Calculated properties

Task: estimate the r2SCAN result for pyrite-type PtSb2 (space group Pa-3).
Answer: density 10.59 g/cc, signed distance to the hull of all other phases (positive above) -183 meV atom⁻¹ and E_coh 4.12 eV atom⁻¹
Experiment gives it a density of 10.91 g/cm³ (geversite, from X-ray cell).

Task: estimate the r2SCAN+rVV10 result for Cs2HgSnO4 (space group I-4).
Answer: density 6.48 g/cc, signed distance to the hull of all other phases (positive above) 84 meV atom⁻¹ and E_coh 3.55 eV atom⁻¹

Task: estimate the r2SCAN result for Mn2Li4Sb3 (space group Cmc21, orthorhombic).
Answer: density 4.39 g/cc, signed distance to the hull of all other phases (positive above) 77 meV atom⁻¹, E_coh 2.74 eV atom⁻¹ and D(E_F) 0.23 per eV per atom

Task: estimate the r2SCAN result for Ni3Si (trinickel silicide) (space group I4/mmm, tetragonal).
Answer: density 8.12 g/cc, E_coh 5.05 eV atom⁻¹ and D(E_F) 0.502 per eV per atom
Experiment gives Ni3Si (cubic, Pm-3m) a density of 7.87 g/cm³ (calculated from X-ray lattice constants).

Q: What does r2SCAN give for Si (silicon) (space group I41/a, tetragonal)?
A: The density is 2.57 g/cc, the signed distance to the hull of all other phases (positive above) is 203 meV atom⁻¹ and the E_coh is 4.47 eV atom⁻¹.
As measured, Si (Fd-3m) has a density of 2.33 g/cm³ (bulk). As measured, Si (diamond, Fd-3m) has a cohesive energy of 4.64 eV per atom.

Task: estimate the r2SCAN+U result for Tl2MoF6 (space group I4/mmm).
Answer: density 6.35 g/cc and signed distance to the hull of all other phases (positive above) 29 meV atom⁻¹

Task: estimate the r2SCAN result for ε-zirconium dihydride.
Answer: density 5.64 g/cc, E_coh 4.09 eV atom⁻¹ and D(E_F) 0.184 per eV per atom
In the lab, it shows a density of 5.6 g/cm³ (298 K) and a cohesive energy of 4.19 eV per atom.

Task: estimate the r2SCAN+rVV10 result for Sn3Ge2Sb2Te8 (space group P-3m1, trigonal).
Answer: density 6.40 g/cc, signed distance to the hull of all other phases (positive above) 16 meV atom⁻¹ and E_coh 3.10 eV atom⁻¹

Task: estimate the r2SCAN+U result for LuUCl8 (space group I-4).
Answer: density 4.71 g/cc and signed distance to the hull of all other phases (positive above) 91 meV atom⁻¹

Task: estimate the r2SCAN result for W9O25Cl4 (space group P-1, triclinic).
Answer: density 4.37 g/cc and E_coh 6.03 eV atom⁻¹

Q: What does r2SCAN give for Cs3Au3As2 (space group R-3m)?
A: The density is 6.98 g/cc, the signed distance to the hull of all other phases (positive above) is -57 meV atom⁻¹ and the E_coh is 2.87 eV atom⁻¹.

Task: estimate the r2SCAN result for Pb2Pd3As (space group Cmc21, orthorhombic).
Answer: density 11.11 g/cc, signed distance to the hull of all other phases (positive above) -45 meV atom⁻¹, E_coh 3.82 eV atom⁻¹ and D(E_F) 0.30 per eV per atom

Task: estimate the r2SCAN result for TaSr2N3 (space group Cmc21, orthorhombic).
Answer: density 5.86 g/cc and E_coh 5.68 eV atom⁻¹

Q: What does r2SCAN give for LiBe(CO3)F (space group R3)?
A: The density is 1.89 g/cc, the signed distance to the hull of all other phases (positive above) is 16 meV atom⁻¹ and the E_coh is 5.56 eV atom⁻¹.

Q: What does r2SCAN give for NpTc2 (space group I41/amd)?
A: The density is 13.24 g/cc, the signed distance to the hull of all other phases (positive above) is 12 meV atom⁻¹, the E_coh is 5.69 eV atom⁻¹ and the D(E_F) is 1.31 per eV per atom.

Q: What does r2SCAN+U+rVV10 give for Fe2TlOCl5 (space group P4/mbm, tetragonal)?
A: The density is 4.21 g/cc and the signed distance to the hull of all other phases (positive above) is 114 meV atom⁻¹.

Q: What does r2SCAN give for Th4O4Te3 (space group I4/mmm, tetragonal) (no spin)?
A: The density is 9.63 g/cc, the E_coh is 6.71 eV atom⁻¹ and the D(E_F) is 0.518 per eV per atom.

Q: What does r2SCAN+rVV10 give for Cs2AgBi (space group Cmcm)?
A: The density is 5.93 g/cc, the signed distance to the hull of all other phases (positive above) is 92 meV atom⁻¹, the E_coh is 2.15 eV atom⁻¹ and the D(E_F) is 0.08 per eV per atom.

Task: estimate the r2SCAN result for NiMgP (space group Pnma, orthorhombic).
Answer: density 4.70 g/cc, E_coh 3.90 eV atom⁻¹ and D(E_F) 0.42 per eV per atom

Q: What does r2SCAN+D4 give for Nb2Br5Cl3 (space group Cc)?
A: The density is 4.17 g/cc and the signed distance to the hull of all other phases (positive above) is 53 meV atom⁻¹.

Q: What does r2SCAN+rVV10 give for Tc3Nb3Na2Te6 (space group Pm, monoclinic)?
A: The density is 6.68 g/cc, the signed distance to the hull of all other phases (positive above) is -39 meV atom⁻¹ and the E_coh is 4.72 eV atom⁻¹.

Q: What does PBE give for Al2La2I (space group P63/mmc, hexagonal)?
A: The density is 5.13 g/cc, the signed distance to the hull of all other phases (positive above) is -35 meV atom⁻¹, the E_coh is 4.13 eV atom⁻¹ and the D(E_F) is 0.41 per eV per atom.

Q: What does r2SCAN give for Os2NaO6 (space group P21/m, monoclinic)?
A: The density is 7.56 g/cc, the signed distance to the hull of all other phases (positive above) is 27 meV atom⁻¹, the E_coh is 5.07 eV atom⁻¹ and the D(E_F) is 0.52 per eV per atom.

Q: What does r2SCAN give for Ca3Zn5Ge (space group C2/m)?
A: The density is 4.66 g/cc, the E_coh is 2.33 eV atom⁻¹ and the D(E_F) is 0.483 per eV per atom.